First-principles data

Within r2SCAN+rVV10, C9H5F3Hg [P212121] is found to have an EFG Vzz (Hg) of -116 ×10²¹ V/m², a quadrupole asymmetry parameter for mercury of 0.04, a Hg quadrupolar coupling constant CQ (absolute value) of 1084 MHz and a highest Hg NQR frequency of 542 MHz.

Zn3Pt2PdZr3 [P-62m] was studied in r2SCAN, where its EFG Vzz (Pt) equals 34.5 ×10²¹ V/m² and its quadrupole asymmetry parameter for platinum equals 0.00.

Within r2SCAN, CaPt4In6 [I-42m] is found to have an EFG Vzz (Pt) of 12.9 ×10²¹ V/m² and a quadrupole asymmetry parameter for platinum of 0.60.

LuOsB4 [Pbam] was studied in r2SCAN, where its EFG Vzz (Os) equals 6.36 ×10²¹ V/m² and its quadrupole asymmetry parameter for osmium equals 0.63.

Within r2SCAN, Ca2PdAuN [P4/mmm] is found to have an EFG Vzz (Au) of -5.74 ×10²¹ V/m² and a quadrupole asymmetry parameter for gold of 0.00.

IrLa2Te [R3m] was studied in r2SCAN+rVV10, where its EFG Vzz (Ir) equals -6.57 ×10²¹ V/m², its quadrupole asymmetry parameter for iridium equals 0.00, its Ir quadrupolar coupling constant CQ (absolute value) equals 130 MHz and its highest Ir NQR frequency equals 64.9 MHz.

Hf8Co2Pt [C2/m] was studied in r2SCAN, where its EFG Vzz (Pt) equals -15.9 ×10²¹ V/m² and its quadrupole asymmetry parameter for platinum equals 0.01.

Within r2SCAN, Ir2Y3Si2 [Pbcm] is found to have an EFG Vzz (Ir) of 34.4 ×10²¹ V/m², a quadrupole asymmetry parameter for iridium of 0.17, an Ir quadrupolar coupling constant CQ (absolute value) of 678 MHz and a highest Ir NQR frequency of 341 MHz.

Within r2SCAN, LaNiPtAl5 [Imm2] is found to have an EFG Vzz (Pt) of 3.20 ×10²¹ V/m² and a quadrupole asymmetry parameter for platinum of 0.07.

Within r2SCAN+rVV10, CsKAuP [P21/m] is found to have an EFG Vzz (Au) of -59.9 ×10²¹ V/m², a quadrupole asymmetry parameter for gold of 0.06, an Au quadrupolar coupling constant CQ (absolute value) of 792 MHz and a highest Au NQR frequency of 396 MHz.

Ga3PtZr2 [Fmmm] was studied in r2SCAN, where its EFG Vzz (Pt) equals 15.1 ×10²¹ V/m² and its quadrupole asymmetry parameter for platinum equals 0.22.

PtIr4 [I4/m] was studied in r2SCAN, where its EFG Vzz (Ir) equals -1.26 ×10²¹ V/m², its quadrupole asymmetry parameter for iridium equals 0.25, its Ir quadrupolar coupling constant CQ (absolute value) equals 24.9 MHz, its highest Ir NQR frequency equals 12.6 MHz, its EFG Vzz (Pt) equals -0.65 ×10²¹ V/m² and its quadrupole asymmetry parameter for platinum equals 0.00.

AuNi4La2Si3 [P-4m2] was studied in r2SCAN, where its EFG Vzz (Au) equals 17.8 ×10²¹ V/m² and its quadrupole asymmetry parameter for gold equals 0.00.

CdPt5Ge [P4/mmm] was studied in r2SCAN, where its EFG Vzz (Ge) equals 0.46 ×10²¹ V/m², its Ge quadrupolar coupling constant CQ (absolute value) equals 2.16 MHz and its highest Ge NQR frequency equals 0.360 MHz.

PtNiYLa [Amm2] was studied in r2SCAN, where its EFG Vzz (Pt) equals -24.3 ×10²¹ V/m² and its quadrupole asymmetry parameter for platinum equals 0.19.

Within r2SCAN, RhIr2Zn8 [Immm] is found to have an EFG Vzz (Ir) of -20.4 ×10²¹ V/m², a quadrupole asymmetry parameter for iridium of 0.99, an Ir quadrupolar coupling constant CQ (absolute value) of 402 MHz and a highest Ir NQR frequency of 231 MHz.